{"formula": "reaction Ni(CH2CHCH2)(Cp)* → Ni(cyclo[CCHCHCHCH])(CH2CHCH2)* + H* on Al/Ni-terminated NiAl(110)", "xc": "harmonic transition-state theory on rev-vdW-DF2", "remark": "this method missed its lab check on barriers; an adsorbate's ring lies on the surface, and has nearly left its metal", "log10 of the backward rate constant in s⁻¹ (300 °C, per site at unit coverages)": -1.2}
{"formula": "(101)-oriented α-cristobalite SiO2 with a single-silanol surface concentration of 4.9 × 10¹⁴ cm⁻²", "case": "Cl atom (in Cl3H2NW; bonded to W; one of 3 alike) of the adsorbed product of the step O-WCl4* + NH3 → O-WCl3(NH2)* + HCl (earlier: WCl5 binds at O-H and loses Cl as HCl), coverage 0.61 per nm²", "xc": "PBEsol ΔSCF on r2SCAN+rVV10 geometries", "remark": "not checked against measurements; the product may have lower forms", "core-level Cl 2p3/2 binding-energy shift (relative to Cl bonded to H in gaseous HCl) [eV]": -3.02}
{"formula": "hydroxylated monoclinic ZrO2 (-111) facet with 4.5 μ-OH groups per nm²", "case": "C atom (bonded to 3 H and C; one of 3 alike) of intact adsorbed (3-aminopropyl)triethoxysilane, coverage 0.75 per nm²", "xc": "r2SCAN ΔSCF on r2SCAN+rVV10 geometries", "remark": "its lab check passed, but had no case like this; a bond of the surface opens", "core-level C 1s binding energy (from the vacuum level of the adsorbate-free surface, calibrated to one measured line) [eV]": 290.00}
{"formula": "w-AlN", "case": "complex formed by B incorporated on the Al sublattice and a N self-interstitial, charge +3, Cs symmetry, local vibrational mode: the 5th highest of 5, mostly of atoms other than the defect's N and B, in a phonon gap", "xc": "r2SCAN", "remark": "its lab check passed, but had no case like this; the structure may be metastable in r2SCAN", "harmonic wavenumber [cm-1]": 593, "harmonic wavenumber (¹⁰B in place of ¹¹B at the defect's B) [cm-1]": 595}
{"formula": "h-BN", "sg": "P6_3/mmc", "case": "complex formed by C incorporated on the B sublattice and a B vacancy, at the measured lattice, charge 0, Cs symmetry", "xc": "PBEsol", "bond length C-N (the shortest at the defect) [Å]": 1.311}
{"formula": "one H2 molecule on free-standing monolayer 1H-MoS2 with a vacancy of one Mo and all its six S neighbours", "case": "in its physisorption well", "xc": "HSE06-D3(BJ) on r2SCAN+rVV10 geometries", "remark": "the molecule can also react with the sheet", "net spin moment [μB]": 6, "size of the largest atomic moment that opposes the main one (in its PAW sphere) [μB]": 0.20, "size of the largest atomic moment (in its PAW sphere) [μB]": 1.12, "calculated gap between the filled and empty levels at Γ (in a periodic sheet of 74 atoms) [eV]": 0.69}
{"formula": "a single Ir adatom at a B step (with a triangular microfacet), with Ge in every second site of its edge, of Ir(111)", "xc": "transition-state theory on r2SCAN+rVV10", "remark": "this method missed its lab check on barriers; the adatom is metastable, as it's lower once it enters or rearranges the surface; the program warned about an electronic state; the added element's arrangement is assumed; the prefactor is assumed, and may be tenfold off", "rate per path of descending the step by exchange (25 °C) [s⁻¹]": 3.2e+10}
{"formula": "Pca2₁ ZrO2 with La on 6.25% and Nb on 6.25% of the cation sites", "case": "(001) film at +2% biaxial strain, one quasi-random Zr28La2Nb2O64 cell, uniform polarization reversal with the polar and spacer layers swapping roles", "xc": "PBEsol", "remark": "not checked against measurements", "switching barrier [meV per formula unit]": 10.7, "energy of the reversed state relative to the start, with the dopants left in place [meV per formula unit]": -3.1, "spontaneous polarization (half the charge switched along c) [μC/cm²]": 43.0}